DFT results

We ran r2SCAN+rVV10//rev-vdW-DF2 on solid Rh(C6H8)(C5H4Me) (C6H8 has SMILES C1=CCCC=C1) (molecular crystal, SG P21/c, 4 f.u./primitive cell, hypothetical packing modeled on the Ir analog) (remark: the same calculation in rev-vdW-DF2 missed its lab check on differences between like compounds; melting and decomposition are ignored) and found that its decimal logarithm of the saturated vapour pressure in Pa at 25 °C is -1.0, its decimal logarithm of the saturated vapour pressure in Pa at 75 °C is 1.5, its decimal logarithm of the saturated vapour pressure in Pa at 125 °C is 3.4 and its T_subl at p_sat = 1 Torr is 363 K.